formula	symmetry	system	method	remark	result
Ba3Ti2PbO9	Amm2	neutral O interstitial, 30-atom cell, from the pure elements	WC	doubtful: it includes the strain energy of another functional's geometry	formation energy 2.44 eV
TmH3 (thulium trihydride)	P6_3/mmc, No. 194	-	PBEsol+SOC	-	density of states within about 0.2 eV of the Fermi level 1.886 states/eV per atom; largest spin moment on one atom 1.468 μB; largest orbital moment on one atom, in size 2.524 μB
AsP	-	Ge-for-As substitution in a sheet, 6.25% Ge substitution	DFT-PBEsol	-	electron affinity 4.93 eV
Ga4NAs3	Pm	S substituting for As (site 1 of 3), 1 in 12	SG4	-	calculated gap between filled and empty levels 0.000 eV
CsRbTc2F12	R-3m, No. 166	-	DFT (LDA)	doubtful: it includes the strain energy of another functional's geometry	formation energy -2.52 eV/atom
GdCuIn	P-62m	(10-10) surface, 6.4 Å film	DFT-PBEsol	-	mean distance to the nearest neighbour 2.768 Å; distance between the film's outermost nuclei 4.957 Å; shortest distance between two atoms 2.692 Å
InGa2P2Sb	Cm	-	PET-OMAD-S (machine-learned potential)	-	shear modulus (Hill average) 32.36 GPa; Young's modulus (Hill average) 82.80 GPa; Poisson's ratio (Hill average) 0.279; Vickers hardness (empirical estimate) 4.887 GPa; longitudinal speed of sound in a polycrystal 4.601 km/s; transverse speed of sound in a polycrystal 2.547 km/s
K3HfTa2O9	P-3m1, No. 164	-	DFT-r2SCAN	-	density of states within about 0.4 eV of the Fermi level 0.400 states/eV per atom
Sc2Pt2Ga	Immm	(100) surface, 8.5 Å film	r²SCAN+SOC	-	work function 4.22 eV
LiLa2O3H	Immm, No. 71	(010) surface, thickness t = 9.3 Å	BLYP+D3	-	electron affinity 1.31 eV
PtAgCu5Al	R3m, No. 160	(11-20) surface, thickness t = 10.4 Å	vdW-DF-C09	doubtful: it includes the strain energy of another functional's geometry	surface energy 1.89 J/m2
zircon-type TmCrO4	-	-	DFT-HSE06	doubtful: the run may have ended in a false, metastable or unconverged electronic or spin state	largest spin moment on one atom 1.945 μB
UBC (uranium borocarbide)	Cmcm, No. 63	(100) surface, thickness t = 5.4 Å	r²SCAN+SOC	-	density of states within about 0.2 eV of the Fermi level 1.432 states/eV per atom
chalcopyrite ZnSnN2	I-42d	-	B1WC	-	calculated widest gap near the Fermi level 1.082 eV; calculated gap between filled and empty levels 1.082 eV
Zn5S2SeTe2	Cm, No. 8	(010) surface, thickness t = 6.0 Å	DFT-r2SCAN	-	ionization potential 5.83 eV
V3Ru	Cmcm	(001) surface, 10.4 Å film	DFT-HSE06	-	work function 4.66 eV
HfZrBi	I4mm	(110) surface, 5.3 Å film	DFT-r2SCAN	-	work function 3.91 eV
CdHgSSe	P3m1	-	PBEsol+D3(BJ)	-	calculated gap between filled and empty levels 0.000 eV
Na2NiPbO4	P2/m	F substituting for O (next to 3 Na, 2 Ni and 1 Pb), 6.25% F	DFT-PBEsol	-	net spin moment of the cell 8.944 μB; largest spin moment on one atom 1.589 μB
In2F3	C2/m, No. 12	-	PET-OMAD-S (machine-learned potential)	-	volume 17.9 Å³/atom
Sc6N5	C2/m, No. 12	-	DFT-HSE06	-	density of states within about 0.4 eV of the Fermi level 0.175 states/eV per atom
Ga4Al3P7	Imm2, No. 44	neutral P vacancy defect (site 1 of 4), relative to the pure elements, supercell of 28 atoms	DFT (LDA)	doubtful: it includes the strain energy of another functional's geometry	formation energy 3.85 eV
MoVS4	-	Cl-for-S substitution (next to 2 Mo and 1 V) in a sheet, 1/24 substitution	DFT-PBEsol	doubtful	work function 5.84 eV
K4BeP2	R-3m, No. 166	(11-20) surface, thickness t = 5.5 Å	DFT-r2SCAN	-	ionization potential 1.84 eV